Formula	Case	Method	Remark	Aluminum 2p3/2 core-electron binding energy shift (ΔCEBE) from the same level in the substrate [eV]	Al 2p3/2 CLS in the initial-state approximation, relative to the substrate peak [eV]	Core-hole screening contribution to the Al 2p3/2 BE shift relative to the substrate signal [eV]
AlN(10-10) (clean surface)	surface Al atom (bonded to H and 3 N; 0.1 Å above the adsorbate-free surface's top heavy atom) beside reacted GeH4 (split into GeH3 (on N) and H (on Al)), coverage 1.08 × 10¹⁴ cm⁻²	r²SCAN ΔSCF on r²SCAN+rVV10 geometries	its lab check passed, but had no case like this; other products may be lower	0.41	0.23	0.18